DFT results

compound  space group  theory  density ρ [g/cm^3]  energy relative to the most stable decomposition products [meV per atom]  atomisation energy per atom [eV/atom]
Mg$_3$WO$_6$  P2$_1$/c, No. 14  r2SCAN  5.76  63  5.73